Simulation summary

Formula	Space group	Case	Theory	Result
TaTe4	P4/mcc	(110) surface, 14.1 Å film	GGA-PBE	workfunction 3.9 eV
rhombohedral MgPbSSe	R3m, rhombohedral	(11-20) slab, 8.1 Å thick layer	GGA-PBE	avg. NN distance r<sub>NN</sub> 2.556 Å; height difference between the highest and lowest nuclei in the film 6.929 Å; minimum nearest-neighbour distance 2.427 Å
orthorhombic WO<sub>3</sub>	Pmmn, orthorhombic	Ta replacing W, -1% (100) epitaxial strain, dopant fraction 1/8	r²SCAN	maximum atom-resolved spin moment 0.069 Bohr magnetons
AuCrO2	R-3m	(11-20) surface, 6.1 Å film	PET-OMat-S (machine-learned potential)	surface energy σ 1.2 J m⁻²